DFT results

Calculations on Hf₅MnSb₂ [I4/mcm, tetragonal] with r2SCAN yield an abs(C_Q) for Sb of 190 MHz and a Sb NQR frequency ν_NQR (highest line) of 51.6 MHz.

With r2SCAN, we obtain for LaNi4Ge2 [R-3m] an abs(C_Q) for Ge of 14.7 MHz and a Ge NQR frequency ν_NQR (highest line) of 2.45 MHz.

With r2SCAN, we obtain for Sc8Ni2In [C2/m] an abs(C_Q) for In of 281 MHz and an In NQR frequency ν_NQR (highest line) of 45.3 MHz.

Calculations on CoAsTe [Pmn21] with r2SCAN yield an abs(C_Q) for As of 152 MHz, an As NQR frequency ν_NQR (highest line) of 75.9 MHz, a Te-site V_zz of 19.2 ×10²¹ V/m² and an EFG asymmetry parameter η at the Te site of 0.70.

With r2SCAN, we obtain for Sc₂Ru₃Si [P6₃/mmc, hexagonal] an abs(C_Q) for Ru of 103 MHz, a Ru NQR frequency ν_NQR (highest line) of 28.8 MHz, a Si-site V_zz of -3.11 ×10²¹ V/m² and an EFG asymmetry parameter η at the Si site of 0.00.

Calculations on La₂Pd₄AlSn₃ [P-4m2, tetragonal] with r2SCAN yield an abs(C_Q) for Al of 3.98 MHz and an Al NQR frequency ν_NQR (highest line) of 1.19 MHz.

Calculations on La₂Rh₄Bi₃Sb [P-4m2, tetragonal] with r2SCAN yield an abs(C_Q) for Sb of 159 MHz and a Sb NQR frequency ν_NQR (highest line) of 47.7 MHz.

Calculations on Rb₂TcIBr₅ [I4mm, tetragonal] with r²SCAN+rVV10 yield an abs(C_Q) for Tc of 2.15 MHz, a Tc NQR frequency ν_NQR (highest line) of 0.358 MHz, an I-site V_zz of 50.2 ×10²¹ V/m², an EFG asymmetry parameter η at the I site of 0.00, an abs(C_Q) for I of 835 MHz and an I NQR frequency ν_NQR (highest line) of 251 MHz.

Calculations on Na₃CoSc₃O₈ [R-3m, rhombohedral] with r²SCAN+U yield an abs(C_Q) for Co of 123 MHz, a Co NQR frequency ν_NQR (highest line) of 26.3 MHz, a Sc-site V_zz of 4.74 ×10²¹ V/m², an EFG asymmetry parameter η at the Sc site of 0.10, an abs(C_Q) for Sc of 25.2 MHz and a Sc NQR frequency ν_NQR (highest line) of 5.39 MHz.

Calculations on NiCr₃(OH)₆Cl₂ [R-3m, rhombohedral] with r²SCAN+U yield an abs(C_Q) for Cr of 6.26 MHz, a Cr NQR frequency ν_NQR (highest line) of 3.16 MHz, an O-site V_zz of 9.00 ×10²¹ V/m², an EFG asymmetry parameter η at the O site of 0.19, an abs(C_Q) for O of 5.57 MHz and an O NQR frequency ν_NQR (highest line) of 1.66 MHz.

Calculations on NHS7 [Pnma] with r²SCAN+rVV10 yield an abs(C_Q) for H of 0.233 MHz and a H NQR frequency ν_NQR (highest line) of 0.184 MHz.

Calculations on Ba2CuSn2F14 [C2/c] with r²SCAN+U yield an abs(C_Q) for Cu of 80.2 MHz, a Cu NQR frequency ν_NQR (highest line) of 45.9 MHz, a Sn-site V_zz of 7.17 ×10²¹ V/m² and an EFG asymmetry parameter η at the Sn site of 0.57.

Calculations on La₂Ir₃PdSn₄ [P-4m2, tetragonal] with r2SCAN yield an abs(C_Q) for Pd of 104 MHz and a Pd NQR frequency ν_NQR (highest line) of 31.3 MHz.

With r²SCAN+rVV10, we obtain for C₁₄H₁₇ClO₃S [P2₁, monoclinic] an abs(C_Q) for Cl of 67.2 MHz and a Cl NQR frequency ν_NQR (highest line) of 33.6 MHz.

With r2SCAN, we obtain for ordered Ti₂Ge₀.₅Si₀.₅ [P4/mcc, tetragonal] an abs(C_Q) for Ge of 55.9 MHz, a Ge NQR frequency ν_NQR (highest line) of 9.31 MHz, a Si-site V_zz of 4.03 ×10²¹ V/m² and an EFG asymmetry parameter η at the Si site of 0.00.

With r2SCAN, we obtain for MgZrSb [P4/nmm, tetragonal] an abs(C_Q) for Zr of 10.5 MHz, a Zr NQR frequency ν_NQR (highest line) of 3.16 MHz, a Sb-site V_zz of -8.13 ×10²¹ V/m², an EFG asymmetry parameter η at the Sb site of 0.00, an abs(C_Q) for Sb of 107 MHz and a Sb NQR frequency ν_NQR (highest line) of 32.0 MHz.

Calculations on BaUHfS₆ [P-31c, trigonal] with r²SCAN+rVV10 yield an abs(C_Q) for S of 2.57 MHz and a S NQR frequency ν_NQR (highest line) of 1.35 MHz.

Calculations on Pt₉In₂Al [P4/mmm, tetragonal] with r2SCAN yield an abs(C_Q) for Al of 1.43 MHz and an Al NQR frequency ν_NQR (highest line) of 0.428 MHz.

Calculations on CsCaP₃O₉ [Pnma, orthorhombic] with r2SCAN yield an abs(C_Q) for Ca of 0.362 MHz and a Ca NQR frequency ν_NQR (highest line) of 0.077 MHz.

With r2SCAN, we obtain for Sc₅Mg₂Pd₂Au [P4/mbm, tetragonal] an abs(C_Q) for Pd of 161 MHz and a Pd NQR frequency ν_NQR (highest line) of 44.3 MHz.

With r2SCAN, we obtain for LaNiRhSbP [P4/nmm, tetragonal] an abs(C_Q) for Sb of 295 MHz, a Sb NQR frequency ν_NQR (highest line) of 88.5 MHz, a P-site V_zz of -1.20 ×10²¹ V/m² and an EFG asymmetry parameter η at the P site of 0.00.

With r2SCAN, we obtain for Sr₂MgTeO₆ [C2/m, monoclinic] an abs(C_Q) for Mg of 0.523 MHz, a Mg NQR frequency ν_NQR (highest line) of 0.153 MHz, a Te-site V_zz of 0.33 ×10²¹ V/m² and an EFG asymmetry parameter η at the Te site of 0.57.

With r2SCAN, we obtain for SrNiP [P2₁3, cubic] an abs(C_Q) for Ni of 7.16 MHz, a Ni NQR frequency ν_NQR (highest line) of 3.58 MHz, a P-site V_zz of -0.39 ×10²¹ V/m² and an EFG asymmetry parameter η at the P site of 0.00.

Calculations on Rb₂Sc₂Bi₂S [I4/mmm, tetragonal] with r²SCAN+rVV10 yield an abs(C_Q) for Sc of 21.0 MHz, a Sc NQR frequency ν_NQR (highest line) of 4.20 MHz, a Bi-site V_zz of -5.60 ×10²¹ V/m², an EFG asymmetry parameter η at the Bi site of 0.00, an abs(C_Q) for Bi of 57.2 MHz and a Bi NQR frequency ν_NQR (highest line) of 9.53 MHz.

Calculations on Ti₆Bi₂N [P-3m1, trigonal] with r2SCAN yield an abs(C_Q) for Bi of 42.9 MHz, a Bi NQR frequency ν_NQR (highest line) of 7.15 MHz, a N-site V_zz of -0.64 ×10²¹ V/m², an EFG asymmetry parameter η at the N site of 0.09, an abs(C_Q) for N of 0.318 MHz and a N NQR frequency ν_NQR (highest line) of 0.246 MHz.

With r²SCAN+rVV10, we obtain for RbScP₂S₇ [C2, monoclinic] an abs(C_Q) for Sc of 5.35 MHz, a Sc NQR frequency ν_NQR (highest line) of 1.13 MHz, a P-site V_zz of 3.40 ×10²¹ V/m² and an EFG asymmetry parameter η at the P site of 0.15.

Calculations on BaRu2Ga3 [Cmcm] with r2SCAN yield an abs(C_Q) for Ru of 105 MHz and a Ru NQR frequency ν_NQR (highest line) of 30.7 MHz.

Calculations on MgScGaS₄ [Imma, orthorhombic] with r2SCAN yield an abs(C_Q) for Sc of 7.42 MHz, a Sc NQR frequency ν_NQR (highest line) of 1.55 MHz, a Ga-site V_zz of -2.18 ×10²¹ V/m², an EFG asymmetry parameter η at the Ga site of 0.86, an abs(C_Q) for Ga of 9.03 MHz and a Ga NQR frequency ν_NQR (highest line) of 5.04 MHz.

Calculations on LaAu₄Ga₂Al [R-3m, rhombohedral] with r2SCAN yield an abs(C_Q) for Al of 1.58 MHz and an Al NQR frequency ν_NQR (highest line) of 0.474 MHz.

Calculations on Ta₃Nb₄In [P4/mmm, tetragonal] with r2SCAN yield an abs(C_Q) for In of 11.2 MHz and an In NQR frequency ν_NQR (highest line) of 1.87 MHz.

Calculations on BaCuAl [P2₁3, cubic] with r2SCAN yield an abs(C_Q) for Cu of 35.1 MHz, a Cu NQR frequency ν_NQR (highest line) of 17.5 MHz, an Al-site V_zz of 3.27 ×10²¹ V/m², an EFG asymmetry parameter η at the Al site of 0.00, an abs(C_Q) for Al of 11.6 MHz and an Al NQR frequency ν_NQR (highest line) of 3.48 MHz.

Calculations on RbKAgF₆ [Cm, monoclinic] with r2SCAN yield an abs(C_Q) for K of 0.487 MHz, a K NQR frequency ν_NQR (highest line) of 0.249 MHz, an Ag-site V_zz of -18.2 ×10²¹ V/m² and an EFG asymmetry parameter η at the Ag site of 0.06.